DFT results

Q: What does rev-vdW-DF2 give for W2Mo2SeTe7 (P3m1) (-2% biaxial strain in the (0001) plane) (remark: doubtful)?
A: The E_strain is 10.65 meV atom⁻¹.

Q: What does MACE-MPA-0 (machine-learned potential) give for CsKSnCl6 (F-43m) (-2.4% uniaxial strain along [001])?
A: The E_strain is 0.584 meV atom⁻¹ and the σ (uniaxial, tension positive) is -0.234 GPa.

Q: What does MS2 give for Sn2GeTe3 (P-3m1) (-2% biaxial strain in the (0001) plane) (remark: doubtful)?
A: The E_strain is 5.683 meV atom⁻¹.

Q: What does r2SCAN+D3(BJ) give for W2SSe2Te (Cm) (+1.2% shear strain between [001] and [010])?
A: The E_strain is 0.731 meV atom⁻¹ and the shearing stress is 0.920 GPa.

Q: What does PBE+D3(BJ) give for Zn2PCl (P3m1) (-3.6% biaxial strain in the (0001) plane, other dimensions held)?
A: The E_strain is 28.17 meV atom⁻¹ and the average in-plane stress (σxx + σyy)/2 (tensile > 0) is -6.108 GPa.

Task: estimate the PET-OMat-S (machine-learned potential) result for Cr2Nb2C3Si (P3m1) (-1% biaxial strain in the (0001) plane).
Answer: E_strain 2.204 meV atom⁻¹ and average in-plane stress (σxx + σyy)/2 (tensile > 0) -3.159 GPa

Task: estimate the PET-MAD-S 1.6 (machine-learned potential) result for CdZnS2 (P-4m2) (-4.5% biaxial strain in the (001) plane, other dimensions held).
Answer: E_strain 43.29 meV atom⁻¹ and average in-plane stress (σxx + σyy)/2 (tensile > 0) -7.622 GPa

Q: What does DFT (PBEsol) give for Bi-IV (Cmce) (+0.5% biaxial strain in the (100) plane) (remark: doubtful)?
A: The E_strain is 0.377 meV atom⁻¹.

Q: What does DFT (PBEsol) give for YSc4InN6 (Amm2) (+1.2% biaxial strain in the (001) plane)?
A: The E_strain is 2.270 meV atom⁻¹ and the average in-plane stress (σxx + σyy)/2 (tensile > 0) is 2.326 GPa.

Task: estimate the optB88-vdW result for δ′-Ti2N (+3% biaxial strain in the (001) plane, other dimensions held) (remark: doubtful: it includes the strain energy of another functional's geometry).
Answer: E_strain 4.415 meV atom⁻¹

Q: What does RPBE give for antifluorite Na2S (Fm-3m) (+0.8% biaxial strain in the (001) plane)?
A: The E_strain is 0.544 meV atom⁻¹ and the average in-plane stress (σxx + σyy)/2 (tensile > 0) is 0.435 GPa.

Task: estimate the MACE-MPA-0 (machine-learned potential) result for Cu2MnGaSe4 (I-4) (+1% uniaxial strain along [001], other dimensions held).
Answer: E_strain 0.511 meV atom⁻¹ and σ (uniaxial, tension positive) 0.713 GPa

Q: What does PET-OMat-S (machine-learned potential) give for ScTaPd6 (P4/mmm) (+3% uniaxial strain along [110], other dimensions held)?
A: The E_strain is 11.70 meV atom⁻¹ and the σ (uniaxial, tension positive) is 7.496 GPa.

Task: estimate the PBE+D3(BJ) result for ZrPCl (P3m1) (-1.2% biaxial strain in the (0001) plane).
Answer: E_strain 3.111 meV atom⁻¹ and average in-plane stress (σxx + σyy)/2 (tensile > 0) -1.574 GPa

Task: estimate the PET-OMat-S (machine-learned potential) result for Co3Cu2 (P3m1) (+1% biaxial strain in the (0001) plane).
Answer: E_strain 2.417 meV atom⁻¹ and average in-plane stress (σxx + σyy)/2 (tensile > 0) 3.357 GPa

Q: What does GFN1-xTB (tight binding) give for zinc-blende AlAs (F-43m) (-2% biaxial strain in the (001) plane)?
A: The E_strain is 4.430 meV atom⁻¹ and the average in-plane stress (σxx + σyy)/2 (tensile > 0) is -1.705 GPa.

Q: What does PET-OMat-S (machine-learned potential) give for RuCoPdSi6 (I4mm) (+3.6% biaxial strain in the (110) plane, other dimensions held)?
A: The E_strain is 33.86 meV atom⁻¹ and the average in-plane stress (σxx + σyy)/2 (tensile > 0) is 9.364 GPa.

Q: What does rev-vdW-DF2 give for Ge4OS3 (Pm) (-2.4% uniaxial strain along [010])?
A: The E_strain is 2.674 meV atom⁻¹ and the σ (uniaxial, tension positive) is -1.836 GPa.

Task: estimate the MACE-MPA-0 (machine-learned potential) result for GdRh3B (Pm-3m) (-3.6% uniaxial strain along [001]).
Answer: E_strain 14.80 meV atom⁻¹ and σ (uniaxial, tension positive) -8.928 GPa

Q: What does DFT (PBEsol) give for SrCaTi2O6 (Cmcm) (-1.5% biaxial strain in the (010) plane)?
A: The E_strain is 5.089 meV atom⁻¹ and the average in-plane stress (σxx + σyy)/2 (tensile > 0) is -4.386 GPa.

Q: What does PET-OMat-S (machine-learned potential) give for Ti2Ni2AlSb (R3m) (-1.6% biaxial strain in the (0001) plane)?
A: The E_strain is 6.467 meV atom⁻¹ and the average in-plane stress (σxx + σyy)/2 (tensile > 0) is -4.018 GPa.

Task: estimate the DFT (PBEsol) result for SnGeO4 (Cmmm) (+4.5% uniaxial strain along [100], other dimensions held).
Answer: E_strain 25.53 meV atom⁻¹ and σ (uniaxial, tension positive) 16.27 GPa

Q: What does PBE+D4 give for w-BN (P63mc) (-1.2% biaxial strain in the (0001) plane)?
A: The E_strain is 6.134 meV atom⁻¹ and the average in-plane stress (σxx + σyy)/2 (tensile > 0) is -13.79 GPa.

Q: What does PET-OMat-S (machine-learned potential) give for SnGe (Cm) (+0.5% biaxial strain in the (001) plane)?
A: The E_strain is 0.226 meV atom⁻¹ and the average in-plane stress (σxx + σyy)/2 (tensile > 0) is 0.305 GPa.